First-principles data

## ScZrTaO6 (P42nm), neutral V(Ta) defect, supercell size: 36 atoms
HSE06 results
calculated largest eigenvalue gap in the neighborhood of the Fermi level: 2.166 eV
calculated occupied-unoccupied gap: 1.834 eV
total magnetization of the cell: 5 μ_B
maximum local spin moment: 1.052 μ_B

## KOsOBr4 (C2/m), two-dimensional structure, 1 ML
HSE06+D3(BJ) results
DOS spin polarization near E_F: -35.27 %

## B20 PtAl(001) surface, 4.9 Å thin film
vdW-DF2 results
work function φ: 4.66 eV

## Y2CoZn(110) surface (P4/mmm), 4.8 Å thin film
HSE06 results
remark: doubtful: it includes the strain energy of another functional's geometry
γ_surf: 1.27 J/m2

## Ir2PdGa3(101) surface (P4/mmm), 11.2 Å thin film
r2SCAN+SOC results
work function φ: 4.33 eV

## Au3Cu (Pm-3m), V substituting for Au, 1 in 24
PBEsol results
average DOS within approximately ±0.4 eV of the Fermi level: 0.383 states/eV per atom
DOS spin polarization near E_F: 16.38 %
maximum local spin moment: 2.220 μ_B

## cesium zirconate (Cmcm), Ta(Zr) defect, 1 out of 6
r2SCAN results
a: 11.34 Å
b-axis length: 7.779 Å
c lattice constant: 5.893 Å
mean dopant–neighbour distance over the 5 closest atoms: 1.959 Å
relative change in mean atomic volume: -0.473 %

## ZrMnRh2 (Fm-3m), neutral V(Zr) defect, pure-element reservoirs, 32-atom supercell
r2SCAN+rVV10 results
E_f: 3.94 eV

## Sc2S2BrI, neutral I vacancy in a sheet, 36-atom cell
PBEsol results
remark: doubtful
work function φ: 4.49 eV

## SrTa2Nb2O6 (P4/mmm), Mo(Ta) defect, 1 out of 6
HSE06 results
average DOS within approximately ±0.4 eV of the Fermi level: 0.121 states/eV per atom
DOS spin polarization near E_F: -9.54 %
total magnetization of the cell: 1.274 μ_B
maximum local spin moment: 0.918 μ_B

## Ba2LaPd4Sn3 (P-4m2), neutral V(Pd) defect (site 2 of 3), pure-element reservoirs, 30-atom supercell
MACE-MPA-0 (machine-learned potential) results
E_f: 1.16 eV

## MgCrPd6 (P4/mmm), neutral V(Mg) defect, supercell size: 32 atoms
PBEsol results
average DOS within approximately ±0.4 eV of the Fermi level: 1.062 states/eV per atom
total magnetization of the cell: 0.000 μ_B
maximum local spin moment: 2.874 μ_B